First-principles data

LuCuO2 [P63/mmc], -1.5% biaxial strain in the (10-10) plane, other dimensions held; GGA-PBEsol; computed smallest direct gap: 2.576 eV
SnSTe [P21/c]; LDA; volume: 30 A^3/atom